Computed values

DD-r2SCAN run on ZnGaInO4 (P2/m), Zn_Ga, with its cations ordered, in its lowest form at each charge (remark: not checked against measurements) finished: lowest eigenvalue of the elastic dipole tensor in charge state -1, with the Fermi level at the VBM (positive for lattice expansion) = -0.3 eV, intermediate principal value of the elastic dipole tensor (positive = expansive) for charge state -1, Fermi level at the VBM = 3.2 eV, largest principal value of the elastic dipole tensor in charge state -1 with the Fermi level at the VBM (positive for lattice expansion) = 5.8 eV